r²SCAN run on Li5B6C6 [P-31m] finished: shear modulus = 95 GPa, elastic modulus (E) = 233 GPa
r²SCAN run on Ni₃ZnAl₂ [P4/mmm] finished: B_0 = 174 GPa
HSE06+D3 run on BeCl₂ [Cmce] finished: calculated band gap = 6.83 eV
r²SCAN, quasi-harmonic to first order run on MgMn₄S₅ [I4/mmm] finished: mean linear thermal expansion coefficient at 300 K from r2SCAN = 15.5 ppm/°C, average linear thermal expansion coefficient from 300 to 1000 K calculated with r2SCAN = 16.3 ppm/°C, mode-averaged Grüneisen parameter at 300 K calculated with the r²SCAN functional = 1.71, r2SCAN thermal pressure coefficient at 300 K = 3.77 MPa/K